compound	symmetry	case	method	volume [Å³ per atom]
ordered Li3Sb0.5As0.5	P4/nmm	superlattice with a 2 + 2 repeat	WC	15.9